{"compound": "AlN(000-1)–CaAl2 interface", "method": "r2SCAN meta-GGA", "interfacial energy γ [J/m2]": 1.71}
{"compound": "PtSi on GaSb(001)", "method": "r2SCAN meta-GGA", "interfacial energy γ [J/m2]": 0.47}
{"compound": "InP(110)–Cr3Si interface", "method": "r2SCAN meta-GGA", "interfacial energy γ [J/m2]": 2.04}
{"compound": "InGaP2(110)–Mo interface", "method": "r2SCAN meta-GGA", "interfacial energy γ [J/m2]": 0.99}
{"compound": "Ga2AsSb(110)–NiB interface", "method": "r2SCAN meta-GGA", "interfacial energy γ [J/m2]": 0.63}
{"compound": "Cr3Si on Si(110), with segregated Zn", "method": "r2SCAN meta-GGA", "interfacial energy γ [J/m2]": 1.60}
{"compound": "diamond(111)–Ti3Cu4 interface", "method": "r2SCAN meta-GGA", "interfacial energy γ [J/m2]": 1.75}
{"compound": "BP(001)–Sm interface", "method": "r2SCAN meta-GGA", "interfacial energy γ [J/m2]": -0.34}
{"compound": "AlGaN2(0001)–LaNi3 interface", "method": "r2SCAN meta-GGA", "interfacial energy γ [J/m2]": 0.60}
{"compound": "Ru2Si on Si(110), with segregated Pd", "method": "r2SCAN meta-GGA", "interfacial energy γ [J/m2]": -0.48}
{"compound": "AlGaN2(000-1)–Sc interface", "method": "r2SCAN meta-GGA", "interfacial energy γ [J/m2]": -3.72}
{"compound": "Si(001)–Gd3Si5 interface, with Sc segregated at the interface", "method": "r2SCAN meta-GGA", "interfacial energy γ [J/m2]": 0.65}
{"compound": "GaP(110)–Hf2Au interface", "method": "r2SCAN meta-GGA", "interfacial energy γ [J/m2]": -0.21}
{"compound": "Si(110)–YIr2 interface", "method": "r2SCAN meta-GGA", "interfacial energy γ [J/m2]": -0.15}
{"compound": "6H-SiC(0001)–Hf interface", "method": "r2SCAN meta-GGA", "interfacial energy γ [J/m2]": 0.06}
{"compound": "3C-SiC(110)–YNi interface", "method": "r2SCAN meta-GGA", "interfacial energy γ [J/m2]": 1.09}